Task: estimate the r2SCAN+rVV10//rev-vdW-DF2 result for Ru(cyclo[CH$_{2}$CHCHCHCHCH])(ads) on ruthenium (10-11) (remark: the same calculation in rev-vdW-DF2 missed its lab check).
Answer: formation energy relative to Ru(s), CH$_{4}$(g) and H$_{2}$(g) 5.31 eV

Q: What does HSE06 (relaxed in HSE06) give for Cl_O in low-density a-InGaZnO$_{4}$ (4.75 g/cm³) (O site with d(O–Ga) = 1.80 Å and d(O–Zn) = 1.91, 2.10 Å in the defect-free cell, ε$_{F}$ at CBM, μ = ½E(Cl$_{2}$) and ½E(O$_{2}$)) (remark: a learned potential made the glass; not checked against measurements; one site in one model)?
A: The E^f (q = +1) is 1.23 eV and the E^f (q = -1) is 1.96 eV.

Task: estimate the rev-vdW-DF2 result for Mo(CH2CHCH2)Cp adsorbed on Mo(111) (remark: this method missed its lab check).
Answer: formation energy relative to Mo(s), CH$_{4}$(g) and H$_{2}$(g) 5.45 eV